First-principles data

Compound; Space group; System; Theory; Remark; Defect formation energy [eV]
CrPd2Au; P4/mmm; neutral Au-on-Pd antisite, 32-atom cell, from the pure elements; vdW-DF-C09; doubtful: it includes the strain energy of another functional's geometry; 0.07
MgNbPd6; P4/mmm; neutral V(Mg) defect, supercell size: 32 atoms, reference: pure elements; HSE06; doubtful: it includes the strain energy of another functional's geometry; 3.75
Ag3AsO4; P-1; neutral V(O) defect (site 3 of 4), supercell size: 32 atoms, reference: pure elements; HSE06; doubtful: it includes the strain energy of another functional's geometry; 1.63
VNi2Al3; P4/mmm; neutral v(Al) defect (13-fold site), supercell size: 24 atoms, reference: pure elements; PET-MAD-S 1.6 (machine-learned potential); -; 2.58
WMo3S7Te; Pm; neutral Te(i) defect, supercell size: 24 atoms, reference: pure elements; r2SCAN+D3(BJ)-ATM; doubtful: the cells may differ in a second way, such as a distortion that only some of them made, so their differences needn't come from the stated change; 2.83
La3PdSn3Ge2; P31m; neutral Pd(Ge) defect, supercell size: 27 atoms, reference: pure elements; optB88-vdW; doubtful: it includes the strain energy of another functional's geometry; -0.76
Cd7HgS4Se4; P1; neutral V(Cd) defect (site 3 of 7), supercell size: 32 atoms, reference: pure elements; r2SCAN; -; 4.10
Sn3Te4; R-3m; neutral Ne interstitial, 28-atom cell, Sn-rich; rVV10; -; 0.63
TaV2Mn3; P4/mmm; neutral Mn vacancy (next to 6 Mn, 4 Ta and 4 V), 24-atom cell, from the pure elements; HSE06; doubtful: it includes the strain energy of another functional's geometry; 1.41
Y3Sc2InN6; P2/m; neutral In-on-Sc antisite, 24-atom cell, from the pure elements; PBEsol; -; 4.24
Pd2CuSn; P4/mmm; neutral V(Sn) defect, supercell size: 32 atoms, reference: pure elements; r2SCAN; -; 1.59
Zr2PdSi2; Immm; neutral Pd(Si) defect, supercell size: 35 atoms, reference: pure elements; HSE06; doubtful: it includes the strain energy of another functional's geometry; 1.23